Calculated properties

Q: What does HSE06-D3(BJ)//r²SCAN+rVV10 with a CCSD(T) cluster correction give for the etch step (*Si)3CH + OH(g) → (*Si)3C• + H2O(g) (OH• taking H) on 4H-SiC(000-1) with every top-layer C atom bearing a single H (cell area 0.98 nm²) (remark: not checked against measurements; its electronic state is in doubt; on the hexagonally stacked one of this polytype's two terraces; the gas has taken charge in one state, which semilocal DFT tends to put too low)?
A: The adsorption energy E_ads prior to reaction, with negative values for exothermic adsorption is -0.08 eV.

Q: What does HSE06 on r²SCAN geometries give for an O atom (bonded to 1 In and 3 Zn; 3.16 Å from the defect) at an O vacancy (charge +2; the missing O was bonded to 4 Zn; nearest metals Zn at 2.1 Å, Zn at 2.4 Å, Zn at 2.5 Å, Zn at 3.1 Å and Zn at 3.2 Å) in amorphous In-Zn oxide (In:Zn = 1:5) (remark: such values missed their lab check; a learned potential made the glass; includes a lasting rearrangement of the glass)?
A: The ¹⁷O quadrupole coupling constant (C_Q) is 4.80 MHz.

Task: estimate the r2SCAN result for the point defect N_{i} in NbC in Fm-3m, cubic (a further low-energy defect structure, host C dislodged to an off-lattice position by N taking its site, 6 Nb and 1 C around the N atom, which lies 0.21 Å from the closest ideal C site).
Answer: lowest of the three local vibrational mode energies of N (host atoms fixed) 48 meV, N LVM energy (middle of 3 modes, fixed host) 50 meV and highest of the three localised-mode energies of nitrogen (frozen host) 60 meV

Q: What does r²SCAN molecular dynamics give for one impact of a neutral 35 eV Ar atom on dimerized Si0.5Ge0.5(100) (2×1) with one Cl adsorbed on every dimer atom (impinging along the normal 0.1 Å from the top atom (Cl), path 0.10 Å from Cl raised 2.0 Å above the top and 0.75 Å from Ge at the top, 0 K substrate) (remark: not checked against measurements; one trajectory, not a mean)?
A: The kinetic energy retained by the reflected argon is 1.54 eV, the kinetic energy of reflected argon normalised to its impact energy (E/E0) is 4.4 %, the angle between the outgoing direction of the reflected Ar and the surface normal is 34 degrees and the angular deflection of the scattered argon from its initial direction is 146 degrees.

Task: estimate the LAK on r²SCAN geometries result for an O atom (bonded to 4 In; 3.11 Å from the defect) at interstitial H (charge +1; as a hydroxyl; nearest metals Zn at 2.3 Å, Zn at 2.5 Å, In at 2.8 Å, In at 2.8 Å and In at 3.0 Å) in a-InZnO (In:Zn = 1:3) (remark: such values missed their lab check; a learned potential made the glass; includes a lasting rearrangement of the glass).
Answer: ¹⁷O quadrupole coupling constant (C_Q) -1.88 MHz

Task: estimate the r²SCAN+rVV10 on r²SCAN geometries result for interstitial Ru in amorphous ZnSnO3 (net charge +4, Fermi energy at midgap, cell average over ground-state sites) (remark: not checked against measurements; a learned potential made the glass; charge or spin leaves the guest in some cells).
Answer: solution energy with bulk ruthenium as the reference state -0.86 eV and solution energy relative to a free ruthenium atom -7.53 eV

Task: estimate the transition-state theory on r²SCAN+rVV10 result for one H2O molecule in amorphous As2Se3 (at one cell's bottleneck, centred 2.18 Å from the nearest atom of the undisturbed glass, closest contact H to Se 2.28 Å) (remark: not checked against measurements; a learned potential made the glass; may hold only below about 10^3 Pa; uncertain by an order of magnitude or more; a real film may be far more permeable).
Answer: log10 P at 25 °C for that cell (dilute-gas permeability P in mol/(m·s·Pa)) -15.4

Task: estimate the binary-encounter-Bethe (BEB) theory on G0W0 levels//ωB97X-D3(BJ) result for gaseous GeCl2Br2 (name: dibromodichlorogermane) (remark: not checked against measurements).
Answer: electron-impact total ionization cross section (TICS) at 100 eV 16.7 Å², electron-impact total ionization cross section (TICS) at 200 eV 12.5 Å², electron-impact total ionization cross section (TICS) at 500 eV 7.04 Å² and electron-impact total ionization cross section (TICS) at 1000 eV 4.19 Å²

Q: What does RPBE//r²SCAN+rVV10 give for the ligand transfer O* + POCl3 → O-POCl2* + Cl*, which hands Cl to a top Zn atom (originally bonded to 3 O) on bare wz-ZnO(10-10) (cell area 1.34 nm²) (remark: not checked against measurements)?
A: The activation energy Ea, referenced to the adsorbed state is 0.44 eV, the ETS relative to the separated reactants is 0.39 eV and the energy barrier for the back reaction is 2.40 eV.

Q: What does RPBE on r²SCAN geometries give for Os diffusion by exchange with a vacancy in TiSi in Pnma, orthorhombic (substituting for Ti, with an Ti vacancy partner, cell setting b < c < a, rich conditions bounded by the elemental phases or by spontaneous vacancy formation, other compounds neglected) (remark: the same calculation in r2SCAN missed its lab check; diffusion in real samples may be far faster)?
A: The activation energy of diffusion with equilibrium vacancies, Ti-rich is 5.69 eV and the activation energy of diffusion with equilibrium vacancies, Si-rich is 4.21 eV.

Q: What does PBEsol give for the band of the symmetric Si-O stretch of O bonded to Ga and Si (mixed with the Ga-O stretch of O bonded to Ga and Si; one mode per cell) at the reacting site after the step O-H* + O-SiH2(NEt2)* → (O)2SiH2* + HNEt2 (earlier: SiH2(NEt2)2 binds at O-H and loses NEt2 as HNEt2) on a-InGaZnO4 surface at a coverage of 6.9 OH/nm² (simulation cell of 1.2 nm²) (remark: not checked against measurements; one small patch, and a learned potential made the glass; the product may have lower forms; rough, from few k-points)?
A: The infrared intensity per cell, sum of the two in-plane polarizations is 23 km/mol.

Task: estimate the PBEsol on HSE06 geometries result for the Sn_{Hf}-Ba_{Hf} complex in monoclinic HfO2 in P2_1/c, monoclinic (defect charge -1, electron spin 1/2, point symmetry ~C1).
Answer: total barium spin population 0.02 electrons, total hafnium spin population -0.01 electrons, total oxygen spin population 0.99 electrons and total tin spin population 0.00 electrons

Task: estimate the ωB97M-V/C-PCM//B3LYP-D4 result for Ge-H bond oxidation by H2O2 with HCl in aqueous solution, Ge(SiH3)3-H cluster model of SiGe (one-step oxidation by 1 molar preassociated etchant with 3 added explicit waters) (remark: this method missed its lab check; ωB97M-V's barriers for Ge and SiGe are far above those from measured etch rates).
Answer: Gibbs energy of activation at 25 °C taken as the largest increase from the reactants or any preceding minimum 125.7 kJ/mol and log₁₀(k_TST/s⁻¹) per bond (25 °C, [preassociated etchant] = 1 M) -9.2

Task: estimate the PBEsol on HSE06 geometries result for the point defect Pd_{Al} in AlN (charge +1, spin 1, about C3v symmetry, nucleus: Al with 4 N at 1.87 to 1.89 Å, 3.18 Å from the atom with the most spin, mean of 6 alike) (remark: the isotropic part lacks core polarization).
Answer: ²⁷Al isotropic hyperfine coupling constant 1.84 MHz and ²⁷Al dipolar hyperfine coupling b (A∥ = a_iso + 2b) 0.90 MHz

Q: What does RPBE//rev-vdW-DF2 give for the elementary step cyclo[C(CH3)(SiH3)CHCHCHCH]* → cyclo[C(CH3)(SiH2)CHCHCHCH]* + H* on Si-terminated HfSi (210), axes b < c < a (remark: not checked against measurements)?
A: The reaction energy with each species adsorbed separately is 0.41 eV.

Task: estimate the RPBE//rev-vdW-DF2 result for the reaction Ru(CH2CHCHCH2)(PhEt)* → Ru(CH2CHCHCH2)* + PhEt* on Ru(10-15) precovered with 5.9 NH per nm² (1.69 nm² cell, PhEt: ethylbenzene) (remark: the barrier may be far too high, as the path may not begin at the reactant's lowest pose; the layer rearranges into a higher form than its reference, and a lower one may exist; the search may have missed a lower arrangement of the layer; the clean surface's value is doubtful).
Answer: coverage-induced shift of the transition-state energy from its clean-surface value, both relative to the gas phase 2.44 eV

Q: What does TASK on r²SCAN+rVV10 geometries give for an orthorhombic (Pca2_1) Hf0.5Zr0.5O2(001) ferroelectric capacitor with Ti-terminated TiN(111) electrodes at zero bias (8 cation planes thick, ordered alloy, rock-salt TiN strained to fit the film, abrupt single-domain model, polarization counted from cubic fluorite, with Al in place of the metal of the electrode's first plane at its top interface, at the bottom electrode) (remark: the same calculation in r2SCAN+rVV10 missed its lab check; electrons in the film probably pin an interface's barrier; includes any change in the interface's bonding)?
A: The Φn(P away from electrode) − Φn(P toward electrode) is 0.71 eV.

Task: estimate the r2SCAN result for an unsupported nanowire of diameter 0.96 nm with its axis along [100], made of Al2Au in Fm-3m, cubic (24-atom Al16Au8 repeat unit, axial transport at 300 K) (remark: not checked against measurements).
Answer: ballistic Landauer conductance 4.43 G₀, ballistic electrical conductance divided by cross-section area 0.476 ×10¹⁵ S/m², conductance per unit cross section relative to bulk in the ballistic limit 0.649 and σ/σ_bulk (same constant τ) 0.377

Q: What does HSE06 on r²SCAN geometries give for Zn2SnO4 (P4122) doped with 1.5×10^21 cm^-3 Al on Zn sites (6.25% substitution) (neutral dopant in a periodic supercell, site coordinated by 6 O, undoped r2SCAN lattice parameters, site symmetry 2, without SOC) (remark: not checked against measurements)?
A: The impurity potential seen by electrons 1.69 eV from EC at a crystal momentum transfer of 0.81 Å⁻¹ (rms matrix element × V_cell) is 12 eV Å³.

Q: What does r2SCAN give for the 13 O atoms (those within 4 Å of the defect) at an O vacancy (charge +2; the missing O was bonded to 3 Ga; nearest metals Ga at 1.9 Å, Ga at 2.1 Å, Ga at 2.4 Å, Ga at 3.5 Å and Ga at 3.5 Å) in amorphous Ga2O3 (remark: not checked against measurements; a learned potential made the glass; without the cell's charged background, about 0.2 eV higher per unit of positive charge)?
A: The average initial-state O 1s core-level binding energy shift relative to the same atoms in the defect-free structure is 0.38 eV.

Task: estimate the rev-vdW-DF2//r²SCAN+rVV10 result for the removal of one surface atom as MoBr4(g) on clean Mo(211) surface after uptake of 16.5 Br atoms/nm² (cell area 0.97 nm²) (remark: not checked against measurements; a rebuilt layer, which a real surface needn't reach; an upper bound; r2SCAN+rVV10's magnetism here may be an artefact).
Answer: lowest removal energy found among the sites, with any ligands supplied by the surface 1.84 eV

Q: What does r2SCAN give for an In atom (bonded to 5 O at 2.04 to 2.19 Å) in amorphous mixed oxide of indium, gallium and zinc in the atomic proportions 3:1:1 (sample 7, generated by quenching, no defect introduced) (remark: such values missed their lab check, which had only other elements; a learned potential made the glass)?
A: The ¹¹⁵In quadrupolar coupling constant C_Q is 309 MHz and the EFG tensor asymmetry is 0.35.

Task: estimate the ωB97M-V/C-PCM//B3LYP-D4 result for the aqueous Si(GeH3)(SiH3)(OH)-GeH3 + F⁻ reaction (Si–Ge cleavage, SiGe cluster model) (plus 3 explicit H2O, etchant conc. 1 M, proceeding associatively) (remark: this method missed its lab check; no saddle was found, so a constrained structure stands in for it).
Answer: G(TS2) − G(separated reactants) for the Si–Ge bond-breaking step at 25 °C 33.5 kJ/mol

Q: What does RPBE//r²SCAN+rVV10 give for the reaction O-H* + O-Y(C5H5)2* → (O)2Y(C5H5)* + CpH (later ligand exchange; following O-H* + YCp3 → O-Y(C5H5)2* + CpH; the grafted Y is bonded to one O and one OH of the surface) on hydroxylated bixbyite Y2O3(111), with 3.1 bridging OH per nm² (1.94 nm² cell) (remark: not checked against measurements)?
A: The reaction energy ΔEr to the isolated products is 0.29 eV, the ΔEr at the best site identified, products at infinite separation is 0.20 eV and the ΔEr to the adsorbed product state, prior to desorption is 1.32 eV.